{"compound": "Ba4AsSe2I", "space_group": "P2/m, #10", "method": "r2SCAN+rVV10", "effective mass of holes in the b direction [mₑ]": 0.33, "hole mass m_h at 2 degrees from [101] [mₑ]": 1.1, "hole mass m_h at 3 degrees from [10−1] [mₑ]": 5.9}
{"compound": "Cs3BP2", "space_group": "C2/c, #15", "method": "r2SCAN+rVV10", "hole effective mass at 22 degrees from the crystallographic c direction [mₑ]": 2.5, "effective mass of holes in the b direction [mₑ]": 4.5, "hole effective mass at 22° from the a* axis [mₑ]": 5.8}
{"compound": "Lu2SrO4", "space_group": "Cmcm, #63", "method": "r2SCAN", "m_h* along c [mₑ]": 0.94, "hole eff. mass (a direction) [mₑ]": 7.8, "effective mass of holes in the b direction [mₑ]": 8.2}
{"compound": "V4O5F7", "space_group": "P1, #1", "method": "r2SCAN+U", "hole eff. mass (a direction) [mₑ]": 2.3}
{"compound": "Cs3PbMn2Br9", "space_group": "P-3m1", "method": "r2SCAN+U+rVV10", "valence-band hole effective mass within the ab plane [mₑ]": 1.0, "m_h* along c [mₑ]": 6.8}
{"compound": "OsTl2CsCl8", "space_group": "P2/m, #10", "method": "r2SCAN+rVV10", "hole mass m_h at 6 degrees from [101] [mₑ]": 0.71, "effective mass of holes in the b direction [mₑ]": 1.0, "hole mass m_h at 4 degrees from [10−1] [mₑ]": 7.2}
{"compound": "AlRbP2O7", "space_group": "P-1, #2", "method": "r2SCAN", "effective mass of holes at 8° to the b-axis [mₑ]": 2.6, "hole mass m_h at 16 degrees from [111] [mₑ]": 4.6, "hole mass m_h at 23 degrees from [10−1] [mₑ]": 33}
{"compound": "CoYb2BaO5", "space_group": "Pnma, #62", "method": "r2SCAN+U", "hole eff. mass (a direction) [mₑ]": 0.94, "effective mass of holes in the b direction [mₑ]": 1.8}